{"formula": "fluorite-type germanium(IV) oxide", "xc": "r2SCAN meta-GGA", "energy relative to the Pa-3 structure [meV/atom]": 545.6}